Calculated properties

compound & symmetry & system & functional & remark & surface energy [J/m²] \\
\hline
Ta4Mo5 & I4/mmm & (110) surface, 20.3 Å film & PET-MAD-S 1.6 (machine-learned potential) & - & 2.76 \\
(100)-oriented GaAl4As2Sb3 surface & I-4m2, tetragonal & 6.3 Å film & PET-OMat-S+D3(BJ) (machine-learned potential) & - & 0.79 \\
(010)-oriented alpha-PbO2-type MgF2 surface & - & 8.3 Å film & WC & doubtful: it includes the strain energy of another functional's geometry & 0.88 \\
(010)-oriented Sc2BiSbO8 surface & Cmmm, orthorhombic & 3.5 Å film & r2SCAN+D3(BJ)-ATM & - & 1.18 \\